Simulation summary

Formula  System  Theory  Remark  Harmonic wavenumber [cm-1]  Harmonic wavenumber with D in place of H [cm-1]
SiO$_2$(101) (α-cristobalite, 4.9 single silanols/nm²)  band of the skeletal bend at N bonded to two C and Zr (mixed with the Zr-N stretch of N bonded to two C and Zr; one mode per cell) at the reacting site after the step Hf-O-H* + Zr(NMe2)4 → Hf-O-Zr(NMe2)3* + HNMe2 (earlier: HfCl4 binds at O-H and loses Cl as HCl, then H2O replaces the grafted group's Cl with OH, releasing HCl (three times)), 1.6 nm² cell  r²SCAN+rVV10  such values missed their lab check in r2SCAN+rVV10; the product may have lower forms  482  424